{"compound": "tetragonal Hf2N2O(101)", "space_group": "I4/mmm, no. 139", "system": "3.7 Å film", "method": "DFT (r2SCAN)", "ionization energy [eV]": 5.40}
{"compound": "trigonal TaW3S4Se4", "space_group": "P3m1, no. 156", "system": "neutral S vacancy (VS) (site 3 of 4), 36-atom cell", "method": "PBE+D3(BJ)", "mean outward shift of the defect site's first shell of neighbours [Å]": -0.025, "largest shift of a host atom [Å]": 0.028}
{"compound": "hexagonal ReB2", "space_group": "P63/mmc", "system": "Se substituting for B, 1 in 16", "method": "DFT-PBEsol", "density of states within about 0.4 eV of the Fermi level [states/eV per atom]": 0.158}
{"compound": "InAlNSb", "space_group": "P3m1", "system": "(11-20) surface, 5.8 Å film", "method": "DFT-PBE", "remark": "doubtful: it includes the strain energy of another functional's geometry", "surface energy [J/m2]": 0.35}
{"compound": "trigonal PtNi3GeSi", "space_group": "P3m1, no. 156", "method": "DFT-PBEsol", "density of states within about 0.4 eV of the Fermi level [states/eV per atom]": 0.472}
{"compound": "trigonal SnGe2S3(11-20)", "space_group": "P3m1, no. 156", "system": "7.7 Å film", "method": "DFT-PBEsol", "ionization energy [eV]": 4.74}
{"compound": "monoclinic ordered Ge1.5Si1.5N4", "space_group": "C2, no. 5", "system": "neutral Ge vacancy (VGe) (site 2 of 2), 28-atom cell", "method": "DFT (LDA)", "net spin moment of the cell [μB]": 4, "largest spin moment on one atom [μB]": 0.440}
{"compound": "orthorhombic MnFe3(010)", "space_group": "Cmmm, no. 65", "system": "5.9 Å film", "method": "DFT-PBEsol", "remark": "doubtful", "work function [eV]": 5.03}
{"compound": "B1 InP", "system": "neutral In antisite on the P site (InP), 32-atom cell, In-rich", "method": "DFT-PBEsol", "defect formation energy [eV]": 0.22}
{"compound": "beta-Ga2O3", "method": "r2SCAN+D3(BJ)", "remark": "doubtful: it includes the strain energy of another functional's geometry", "energy of formation [eV/atom]": -2.07, "experiment": "formation enthalpy -1089.1 kJ/mol (monoclinic, 298 K)"}
{"compound": "trigonal CsTlSnF6", "space_group": "P3m1, no. 156", "system": "neutral F vacancy (VF) (1-fold site), 27-atom cell", "method": "DFT-PBE", "mean outward shift of the defect site's first shell of neighbours [Å]": -0.266, "largest shift of a host atom [Å]": 0.761}
{"compound": "InAlP2", "space_group": "R3m", "system": "neutral Al vacancy (site 2 of 4), 48-atom cell", "method": "DFT-PBE", "mean outward shift of the defect site's first shell of neighbours [Å]": 0.061, "largest shift of a host atom [Å]": 0.122}
{"compound": "wurtzite MgTe", "space_group": "P6_3mc, no. 186", "system": "As substituting for Te (AsTe), 1 in 18", "method": "HSE03", "calculated widest gap near the Fermi level [eV]": 2.701, "calculated gap between filled and empty levels [eV]": 0.153, "largest spin moment on one atom [μB]": 0.235, "experiment": "undoped MgTe (β, wurtzite, P63mc): band gap 3.49 eV (direct)"}
{"compound": "orthorhombic ordered Hf0.5Ti0.5Si2", "space_group": "F222, no. 22", "system": "neutral Ti vacancy (VTi), 36-atom cell, from the pure elements", "method": "DFT-PBE", "remark": "doubtful: it includes the strain energy of another functional's geometry", "defect formation energy [eV]": 4.20}
{"compound": "monteponite (CdO)", "system": "neutral H in an interstitial position (H_i), 32-atom cell, Cd-rich", "method": "DFT-PBE", "remark": "doubtful", "defect formation energy [eV]": 0.21}
{"compound": "Cr3Si", "space_group": "Pm-3n", "method": "DFT (r2SCAN)", "density of states within about 0.4 eV of the Fermi level [states/eV per atom]": 0.663}
{"compound": "B2 NiMn(110)", "system": "10.1 Å film", "method": "MEAM (force field)", "surface energy [J/m2]": 1.41}
{"compound": "In3NPAs", "space_group": "P3m1", "method": "r2SCAN+rVV10", "density of states within about 0.2 eV of the Fermi level [states/eV per atom]": 0.101}
{"compound": "tetragonal AlP", "space_group": "I-4m2, no. 119", "system": "under -2% of biaxial strain in the (001) plane", "method": "PBE+rVV10L", "calculated widest gap near the Fermi level [eV]": 1.345, "calculated gap between filled and empty levels [eV]": 1.345, "experiment": "unstrained AlP (zincblende, F-43m): band gap 2.41 eV (298 K, indirect)"}
{"compound": "NaLi2Cu3Cl6", "space_group": "P31m", "method": "DFT-PBE", "energy of formation [eV/atom]": -1.12}
{"compound": "monoclinic RuCo2", "space_group": "C2/m, no. 12", "method": "DFT-PBEsol", "density of states within about 0.2 eV of the Fermi level [states/eV per atom]": 1.212, "spin polarisation near the Fermi level [%]": -2.98, "largest spin moment on one atom [μB]": 1.381}
{"compound": "rhombohedral PbSn", "space_group": "R-3m, no. 166", "system": "In substituting for Pb (InPb), 1 in 16", "method": "DFT-PBE", "remark": "doubtful: it includes the strain energy of another functional's geometry", "substitution energy [eV]": -0.12}
{"compound": "trigonal MgZn5O6", "space_group": "P3m1, no. 156", "system": "Cl substituting for O (ClO) (site 2 of 6), 1 in 18", "method": "DFT-PBE", "remark": "doubtful: it includes the strain energy of another functional's geometry", "substitution energy [eV]": 2.00}
{"compound": "hexagonal AlB2", "space_group": "P6/mmm, no. 191", "method": "rSCAN", "remark": "doubtful: it includes the strain energy of another functional's geometry", "energy of formation [eV/atom]": -0.06, "experiment": "formation enthalpy -0.231 eV/atom (298 K)"}
{"compound": "monoclinic ordered PdSe1.5S0.5", "space_group": "Pc, no. 7", "method": "DFT (LDA)", "remark": "doubtful: it includes the strain energy of another functional's geometry", "energy of formation [eV/atom]": -0.28}
{"compound": "alpha-TiNI", "system": "2D sheet, 1 layer", "method": "PET-OMat-S (machine-learned potential)", "remark": "doubtful: it includes the strain energy of another functional's geometry", "energy of formation [eV/atom]": -1.25}
{"compound": "rhombohedral ordered AlTe0.5Se0.5", "space_group": "R3m, no. 160", "system": "2D sheet, 1 layer", "method": "HSE06@PBE", "remark": "doubtful", "ionization energy [eV]": 5.57}
{"compound": "monoclinic Zr4CN3(010)", "space_group": "C2/m, no. 12", "system": "4.8 Å film", "method": "DFT-PBEsol", "surface energy [J/m2]": 2.91}
{"compound": "orthorhombic BiTaO4", "space_group": "Pmn2_1, no. 31", "method": "DFT (LDA)", "remark": "doubtful: it includes the strain energy of another functional's geometry", "energy of formation [eV/atom]": -2.50}
{"compound": "rhombohedral Al2NP", "space_group": "R3m, no. 160", "system": "neutral Al vacancy (VAl) (3-fold site), 28-atom cell", "method": "DFT-PBEsol", "calculated widest gap near the Fermi level [eV]": 0.275, "calculated gap between filled and empty levels [eV]": 0.000}
{"compound": "NiAs-type PtSb", "method": "AM05", "density of states within about 0.2 eV of the Fermi level [states/eV per atom]": 0.477}
{"compound": "monoclinic ZrGeSi(001)", "space_group": "C2/c, no. 15", "system": "11.3 Å film", "method": "DFT-PBEsol", "density of states within about 0.2 eV of the Fermi level [states/eV per atom]": 0.480}